DFT results

With r2SCAN, we obtain for monoclinic TaTiCo2Pt2Al2 [P2/m, #10] (superlattice, 2/2 stacking) an average nearest-neighbor distance around Ti (CN = 12) of 2.715 Å and an average nearest-neighbor distance around Ta (CN = 12) of 2.732 Å.